{"formula": "cubic Cu", "sg": "Fm3̄m, No. 225", "case": "cleavage along a (111) plane doped with As at Cu sites, 4.52 As atoms/nm² (1 per 4 primitive surface cells), charge-neutral supercell, cleaved between atomic layers 2.06 Å apart", "xc": "RPBE on rescaled r2SCAN geometries", "remark": "not checked against measurements", "relaxed work of separation W_sep (both surfaces combined) [J m⁻²]": 1.56}
{"formula": "Al", "sg": "Fm-3m", "case": "cleavage through a sheet of Y on Al sites in the (111) plane, 3.63 Y per nm² or 1 per 4 primitive cells of the plane, neutral cell, cut between atomic planes 2.30 Å apart", "xc": "RPBE on rescaled r2SCAN geometries", "remark": "not checked against measurements", "relaxed work of separation W_sep (both surfaces combined) [J m⁻²]": 1.369}